Calculated properties

Calculations on HfO6Ti2V [R3] with r²SCAN yield a bulk modulus B of 195 GPa. With r²SCAN, we obtain for Co3Si5 [R-3m] a bulk modulus B of 212 GPa. Calculations on MoS6Se2W3 [P63/mmc] with r2SCAN+rVV10 yield a bulk modulus B of 57 GPa. Calculations on O8PbSr7 [Fm-3m] with r2SCAN+rVV10 yield a bulk modulus B of 98 GPa.